Computed values

With r2SCAN meta-GGA, we obtain for an In atom (bonded to 5 O; 3.59 Å from the defect) at interstitial H (charge -1; as H on metal; nearest metals Zn at 1.7 Å, In at 1.9 Å, Zn at 2.6 Å, Zn at 3.4 Å and Ga at 3.4 Å) in amorphous-phase InGaZnO4 (remark: not checked against measurements; a learned potential made the glass; usually not the lowest form at this charge; without the cell's charged background, about 0.2 eV higher per unit of positive charge; with the core hole its sign may differ) an initial-state indium 1s core-electron binding energy minus its mean value in the film without defects of -0.09 eV and a defect-induced initial-state shift in the In 1s binding energy of the same atom of -0.01 eV.